Calculated properties

the reaction AlH3(N(CH3)3)* → AlH2(N(CH3)3)* + H* on Ru(0001) precovered with 1.3 hfac per nm², 1.59 nm² cell, hfac: hexafluoroacetylacetonate; optB88-vdW//rev-vdW-DF2 (remark: the same calculation in rev-vdW-DF2 missed its lab check on clean surfaces' barriers; it may split as it lands); transition-state energy relative to the adsorbed reactant: 0.10 eV